Computed values

| crystal | symmetry | case | method | remark | highest zone-center phonon frequency [cm-1] |
|---|---|---|---|---|---|
| NbCo2Cu | P4/mmm | - | SevenNet-0 (machine-learned potential) | doubtful: it relaxed to a cell whose proportions differ from the given one's by over 8%; without LO-TO splitting | 217 |
| ordered Hg0.2Zn0.8Te | R3m, rhombohedral | at 1.5 GPa | GGA-PBEsol | without LO-TO splitting | 202 |
| strontium osmium oxide SrOs2O6 | P-31m, trigonal | +1% biaxial strain in the (0001) plane | SevenNet-l3i5 (machine-learned potential) | without LO-TO splitting | 647 |
| calcium tantalum phosphide CaTaP2 | R-3m, rhombohedral | - | GGA-PBEsol | without LO-TO splitting | 373 |
| ZrIrBi intermetallic | F-43m, cubic | - | GGA-PBEsol | without LO-TO splitting | 183 |
| Al2Ga2N3P | P3m1, trigonal | +1.6% biaxial strain in the (0001) plane | HSE06 hybrid DFT | without LO-TO splitting | 753 |
| Cd5S3SeTe2Zn | Cm, monoclinic | -1% biaxial strain in the (010) plane | r2SCAN meta-GGA | without LO-TO splitting | 295 |
| hafnium indium nitride Hf3InN | Pm-3m, cubic | on the lattice of Ti3InN | HISS | without LO-TO splitting | 685 |
| CdS2SeZn2 | C222, orthorhombic | +0.5% biaxial strain in the (001) plane | HISS | without LO-TO splitting | 327 |
| CdHg2Te3 | Cmc21 | - | Stillinger-Weber (force field) | without LO-TO splitting | 192 |
| magnesium gold nitride Mg3AuN | Pm-3m, cubic | - | HSE06 hybrid DFT | without LO-TO splitting | 517 |
| MoNi3 | Pmmn | - | EAM (force field) | doubtful: it relaxed to a cell whose proportions differ from the given one's by over 8%; without LO-TO splitting | 304 |
| Rh2PtNiAl4 intermetallic | R-3m, rhombohedral | +3% shear strain between [1-100] and [0001] | MACE-MPA-0 (machine-learned potential) | without LO-TO splitting | 316 |
| Al3Ga3P4Sb2 | Pmm2, orthorhombic | - | r2SCAN meta-GGA | without LO-TO splitting | 440 |
| P2SeVY4 | P2/m, monoclinic | - | GGA-PBEsol | without LO-TO splitting | 315 |
| Ga2Al2As3Sb | Cmm2 | +3% uniaxial strain along [010] | GFN1-xTB (tight binding) | without LO-TO splitting | 327 |